Simulation summary

compound, symmetry, case, functional, remark, three-axis average of the transverse orbital MR at a field-mean free path product of 100 T nm [%], three-axis average of the transverse orbital MR at a field-mean free path product of 1000 T nm [%], "longitudinal orbital magnetoresistance Δρ/ρ at Bℓ = 100 T nm, averaged over three axes [%]", "longitudinal orbital magnetoresistance Δρ/ρ at Bℓ = 1000 T nm, averaged over three axes [%]"
Ni5La2B4, C2/m, "relaxed using the r2SCAN functional, b the shortest axis and a the longest", HSE06 + Boltzmann transport with a constant mean free path, not checked against measurements, 0.99, 38, 0.42, 15
Ga12PdY4, Im-3m, at the r2SCAN equilibrium geometry, HSE06 + Boltzmann transport with a constant mean free path, not checked against measurements, 9.0, 230, 5.6, 42
AgZr2, I4/mmm, at the r2SCAN equilibrium geometry, LAK + Boltzmann transport with a constant mean free path, not checked against measurements, 0.84, 34, 0.53, 18
AlHfAu2, Fm-3m, at the r2SCAN equilibrium geometry, LAK + Boltzmann transport with a constant mean free path, not checked against measurements; the lattice has imaginary phonons at 295 K in one or more functionals, 0.48, 7.2, 0.30, 5.6